DFT results

r²SCAN+rVV10 predicts that ZrCu4Te4 (No. 121) has a density of 6.47 g/cm³, an energy above competing phases of 58 meV/atom and a cohesive energy of 3.97 eV/atom. r²SCAN gives orthorhombic Cu3GdBa2O7 a largest atomic moment of 6.88 μB, a magnetisation of 0.00 T, a size of the spin polarisation at Fermi level of 0.00 % and a lead of parallel spins over the best other order of -54 meV per magnetic atom. Measurements on it find an ordered moment of 7.4 μB (for Gd, neutron diffraction).